Calculated properties

amorphous In-Zn mixed oxide with a molar In-to-Zn ratio of 1:1, In atom (bonded to 5 O and 1 H; to 6 O without the defect; 2.08 Å from the defect) at an O vacancy holding two H (charge 0; as two H on metals; the missing O was bonded to 2 In and 2 Zn; nearest metals Zn at 2.0 Å, In at 2.1 Å, Zn at 2.5 Å, In at 2.7 Å and In at 3.4 Å)
functional: HSE06 on r2SCAN geometries
remark: such values missed their lab check, which had only other elements; a learned potential made the glass; the structure isn't a minimum in HSE06
¹¹⁵In NMR quadrupolar coupling parameter C_Q: 222 MHz

Cl-covered Ge(001)-2×1, neutral Se atom on Ge's site, in-plane supercell area 1.28 nm²
functional: rev-vdW-DF2//r2SCAN+rVV10
remark: r2SCAN+rVV10 missed its lab check
E(layer 2) − E(layer 9): -0.39 eV
segregation energy to the 3rd atomic layer from the 9th, between the dimer rows (negative = energetically favored): -0.15 eV
ΔE(9→4) between dimer rows, negative when favorable: -0.19 eV
segregation energy from the ninth to the fourth atomic layer (under a dimer row), negative if favourable: -0.01 eV
sixth-layer segregation energy, referenced to the ninth layer, negative if favourable: -0.03 eV
E_seg from the 9th to the 1st (top) atomic layer with that site's Cl going to the gas as ½ Cl2, negative if favorable: 0.14 eV

near-interface Si vacancy in Al2O3/Si(001), in Si, 8.6 Å from interface 1 (upper Si(001) face in contact with Al2O3), site coordinated by 4 Si
functional: HISS
remark: one site in one model; one charge is only metastable; the defect moves or rebonds away from this site; the same calculation in HSE06 missed its lab check
(-1/-2) charge transition level above the Si VBM: 1.44 eV

La:HfO2 in the antipolar Pbca phase, 6.25 cation% La, with compensating V_O on 1.56% of O sites, lattice-matched to the polar phase's (001) plane under +3% biaxial strain, own minimum-energy orientation, cation disorder from a single Hf30La2O63 SQS
functional: PBEsol
remark: not checked against measurements
film energy relative to the polar orthorhombic phase (Pca2_1) film: -21.8 meV per formula unit

amorphous In-Ga-Zn oxide (In:Ga:Zn = 3:2:1), O atom (bonded to 3 In and 1 Ga; 3.72 Å from the defect) at interstitial H (charge -1; as H on metal; nearest metals In at 1.8 Å, In at 2.2 Å, Zn at 2.8 Å, In at 3.2 Å and Ga at 3.4 Å)
functional: LAK on r2SCAN geometries
remark: such values missed their lab check; a learned potential made the glass; usually not the lowest form at this charge
electric quadrupole coupling constant C_Q of the O-17 nucleus: 3.02 MHz

tantalum (Ta) (Im-3m, #229), step kink (step edge ∥ [1-11]) on the (110) surface, derived from the unreconstructed high-index (15 10 -3) face with one kink every 10.4 Å and 9.1 Å wide terraces
functional: PBEsol
reduction in kink energy due to relaxation: 157 meV
number of extra broken bonds per kink relative to the straight step (3.41 Å cutoff): 0.67

amorphous La2Si2O7, reaction Si-O + HF → Si-F + H-O of one molecule with one Si-O bond, at one 1.66 Å bond picked as typical, with the attacked Si bonded to 4 O, and the leaving O to 2 Si at an angle of 118° to the bond
functional: PBE0-D3(BJ) on r2SCAN+rVV10 geometries
remark: a learned potential made the glass; the highest of 2 saddles; the attacked bond doesn't fully break
calculated E_LUMO − E_HOMO at Γ for the TS cell: 6.90 eV

hexagonal molybdenum ditelluride, Rh(Mo) center
functional: HSE06
remark: a further charge may be stable
lowest value of q among the stable charge states: -1 e

RhH(PF3)4* on H-precovered Rh(111), 7.6 H nm⁻², slab cell with a surface area of 1.57 nm²
functional: optB88-vdW//rev-vdW-DF2
remark: the same calculation in rev-vdW-DF2 missed its lab check on clean surfaces
energy of adsorption (negative = exothermic): -1.55 eV

(0001) face of beta-Si3N4 carrying 6.0 NH2 sites and 6.0 NH sites per nm², band of the symmetric N-H stretch of hydrogen-bonded NH2 bonded to Hf and Si (one mode per cell) at the reacting site after the step N-H* + HfCl4 → N-HfCl3* + HCl, 1.5 nm² per periodic cell
functional: PBEsol
remark: not checked against measurements; the product may have lower forms
integrated IR absorption intensity per cell, polarised along the surface normal: 0.2 km/mol

single NH3 molecule on a suspended graphene membrane with one hydrogen-passivated pore (ten atoms of two fused rings removed, 8 edge sites, one H per site), translocation transition state
functional: r2SCAN+rVV10
pore dilation, mean in-plane movement of the nearest H atoms away from the guest: 0.14 Å
pore dilation, mean in-plane movement of the nearest C atoms away from the guest: 0.06 Å

aqueous cleavage of the Si-Si bond of Si(OSiH3)2(SiH3)-SiH3 (a cluster model of silicon under its native oxide) by F⁻, 3 additional explicit H₂O, etchant at 1 mol L⁻¹, associative reaction path
functional: ωB97M-V/SMD//B3LYP-D4
remark: this method missed its lab check
ΔG‡ for Si-O bond formation via TS3 measured from the separated reactants at 25 °C: 55.0 kJ/mol
INT3 free energy at 25 °C referenced to infinitely separated reactants (after bond scission, with a new group on the reaction center): 52.7 kJ/mol